Compound  System  Functional  Remark  Electron Schottky barrier shift (positive if the effective work function rises) [eV]
aluminum on nitrogen's site in a stack of monoclinic HfO$_2$(010) sandwiched between TiN(001) electrodes  at interface 1, 2.4 Å from the electrode's outer plane, bonded to 5 Ti, 9.4×10¹³ per cm²  GGA-PBEsol  one site in one model; the defect moves or rebonds away from this site; only its sign was checked against measurements  0.10